First-principles data

We ran r2SCAN on the (112) tetragonal ordered Hf0.5Ti0.5Pd surface (I4/mmm) and found that its surface formation energy is 1.63 J m⁻².
We ran r²SCAN+rVV10 on cubic AsBi12O20 (I23) and found that its calculated density is 9.12 g/cm^3, its energy relative to competing phases is 14 meV per atom, its energy of cohesion is 4.11 eV per atom and its N(EF) is 0.16 per eV per atom.
We ran PBEsol on orthorhombic GeN2TeZr6 (Pmmn) and found that its volume is 17.1 Å3/atom.
We ran r²SCAN+rVV10 on Sc7GeS5 (Cmcm) and found that its volume is 18.4 Å3/atom.